Simulation summary

SevenNet-0 (machine-learned potential) run on Mo2Ru7Co3 [Pm, No. 6] finished: volume = 13.5 Å³/atom
r2SCAN meta-GGA run on CaCo2Ga2 [I4/mmm, No. 139] finished: volume = 16.4 Å³/atom
GGA-PBEsol run on La2W2C3 [C2/m, No. 12] finished: volume = 16.0 Å³/atom
r2SCAN meta-GGA run on YPd5Al2 [I4/mmm, No. 139], 5 GPa finished: volume = 15.2 Å³/atom